DFT results

According to DD-PBE0 on HSE06 geometries, a strontium atom occupying a hafnium lattice site in m-HfO2 (charge -1, spin 1/2, about C1 symmetry, nucleus: Hf with 7 O at 2.02 to 2.43 Å, 2.02 Å from the atom with the most spin) (remark: this charge is never the stable one) has a spin density integrated over the atom's Voronoi cell of -0.015 electrons.